Within DFT (r2SCAN), TiMoB4 (Immm) is found to have a formation energy per atom of -0.7 eV atom⁻¹. Mo5Re3 (#134) was studied in DFT (r2SCAN), where its formation energy per atom equals 0.0 eV atom⁻¹. B2Rh2Ta (#144) was studied in DFT (r2SCAN), where its ρ equals 12.06 g/cm^3, its E_hull (compound itself excluded from the hull) equals -12 meV/atom, its cohesive energy per atom equals 6.87 eV atom⁻¹ and its electronic DOS g(EF) equals 0.38 per eV per atom. Cu2Ga2STe3 (#8) was studied in r²SCAN+rVV10, where its atomic volume equals 25 Å^3/atom. CaHgO2 (#166) was studied in an optimally tuned hybrid with spin-orbit coupling, where its computed band gap equals 4.5 eV. H6Mg2Os (#225) was studied in evGW0, where its computed band gap equals 5.0 eV. MgO4Rb2Sn (#10) was studied in DFT (r2SCAN), where its total magnetic moment per atom equals 0.0 μB/atom. trisulfur dibromide (S3Br2) (#13) was studied in r²SCAN+rVV10, where its ρ equals 3.03 g/cm^3, its E_hull (compound itself excluded from the hull) equals 57 meV/atom and its cohesive energy per atom equals 2.42 eV atom⁻¹. Within DFT (r2SCAN), TbScTa2O8 (P2) is found to have a bulk modulus B of 135 GPa. Within DD-RSH-CAM with spin-orbit coupling, BaZnPF (P4/nmm) is found to have a computed DD-RSH-CAM direct–fundamental gap difference Eg,dir − Eg of 0.00 eV. Within rev-vdW-DF2, AsTeI (P3m1) is found to have an atomic volume of 32 Å^3/atom. TiOsS (F-43m) was studied in DFT (r2SCAN), where its formation energy per atom equals -0.3 eV atom⁻¹. N2ZnZr (#194) was studied in DFT-PBEsol, where its αK_T (PBEsol, 300 K) equals 1.94 MPa/K and its abs(mean αL) (PBEsol, 300 K) equals 4.0 10⁻⁶/K. PaSb (R-3m) was studied in DFT (r2SCAN), where its total magnetic moment per atom equals 0.0 μB/atom. As2BaOs2 (#139) was studied in DFT-PBEsol, where its atomic volume equals 21 Å^3/atom. O9Ti3Y2 (#33) was studied in hybrid DFT (HSE06), where its computed direct band gap equals 3.91 eV. Mg2Rh (#139) was studied in PBEsol, quasi-harmonic to first order, where its PBEsol coefficient of linear thermal expansion (CLTE) at 300 K, averaged over the three axes equals 11.8 10⁻⁶/K, its average linear thermal expansion coefficient from 300 to 1000 K calculated with PBEsol equals 12.9 10⁻⁶/K, its thermodynamic Gruneisen parameter γth from PBEsol at T = 300 K equals 0.89 and its thermal pressure coefficient αK_T at 300 K (PBEsol) equals 2.00 MPa/K. Within r²SCAN+rVV10, RbTlCl (Cmcm) is found to have a total magnetic moment per atom of 0.0 μB/atom. Within DFT (r2SCAN), Cs2BeF4 (Pnma) is found to have a static dielectric constant of 7. Within AMSET (r²SCAN's bands fitted to HSE06's, with spin-orbit coupling), Lu2MgSe4 (#166) (temperature: 300, bands: hse06, carriers: holes, doping: 19) is found to have an AMSET hole drift mobility at T = 300 K of 18 cm²/Vs, a μh (AMSET, 300 K, second-best axis) of 7 cm²/Vs, a Fröhlich scattering fraction for holes in the impurity-free crystal at 300 K of 96 %, a Fröhlich scattering rate for holes in the pristine material at 300 K of 138.7 per ps, a hole mobility at p = 10¹⁹ cm⁻³ and 300 K (AMSET) of 24 cm²/Vs and an AMSET electrical conductivity at 300 K for a hole concentration of 10¹⁹ cm⁻³ of 39 S/cm. Rb6W2MoO12 (C2/m) was studied in DFT (r2SCAN) (remark: without LO-TO splitting), where its highest optical phonon frequency at Γ equals 937 cm⁻¹. Within DFT-PBEsol, Pd4HgIn3 (P4/mmm) is found to have a formation energy per atom of -0.5 eV atom⁻¹. As2CuLi3Mn (#62) was studied in DFT (r2SCAN), where its effective hole mass mh* along the direction of largest mass equals 18.43 m_e, its energy separation to the next band at the valence band maximum equals 0.03 eV, its minimum energy separation to the next conduction band for states near the CBM equals 0.00 eV, its smallest separation ΔE_min to the next band for near-edge hole states equals 0.00 eV, its energy separation between the CBM and the opposite-spin conduction band edge equals 0.00 eV and its splitting between the spin-up and spin-down valence band maxima equals 0.00 eV. Within r²SCAN+rVV10, AgAlGeTe4 (I-4) is found to have an atomic volume of 31 Å^3/atom. PPt3Sb (#99) was studied in DFT (r2SCAN), where its formation energy per atom equals -0.4 eV atom⁻¹. BaGePd (#198) was studied in DFT (r2SCAN), where its bulk resistivity at room temperature equals 48 μΩ-cm. AlSiYb (#63) was studied in DFT (r2SCAN), where its atomic volume equals 19 Å^3/atom. Within DFT (r2SCAN), CuNa2Sb (#63) (temperature: 600, doping: 19) is found to have a transport effective mass at an electron density of 10¹⁹ cm⁻³ and 600 K of 0.37 m_e, an n-type complexity factor Nv*K* at 600 K and n = 10¹⁹ cm⁻³ of 2.2, a (S²σ)_max for electron doping along the highest-PF axis (CRTA, τ = 10 fs, T = 600 K) of 57.7 μW/(cm K²), a hole inertial (conductivity) effective mass at 600 K for p = 10¹⁹ cm⁻³ of 0.71 m_e, a Nv*K* (p-type, 10¹⁹ cm⁻³, 600 K) of 2.3 and a peak thermoelectric power factor (PF) for holes along the most favourable axis at 600 K with a constant relaxation time of 10 fs of 81.3 μW/(cm K²). Within DFT (r2SCAN), Mo3ZnGa2B3 (Cmcm) is found to have a computed band gap of 0.0 eV. PbLaAlS4 (P21) was studied in hybrid DFT (HSE06), where its computed direct band gap equals 3.32 eV and its computed electronic band gap Eg with SOC included equals 2.79 eV. Within DD-RSH-CAM with spin-orbit coupling, IInTe (#156) is found to have a computed band gap of 2.0 eV. AsCdSb8 (#156) (NM calculation) was studied in r²SCAN+rVV10, where its ρ equals 6.49 g/cm^3, its cohesive energy per atom equals 2.63 eV atom⁻¹ and its electronic DOS g(EF) equals 0.28 per eV per atom.